Simulation summary

HSE06 predicts that K3NaPt2O6 in C2/m has a calculated minimum direct band gap of 3.24 eV, a calculated fundamental gap including spin–orbit effects of 3.09 eV and a calculated direct band gap with SOC of 3.25 eV.
HSE06 gives ScVO₂Br₂ in Pmm2 a calculated minimum direct band gap of 2.76 eV.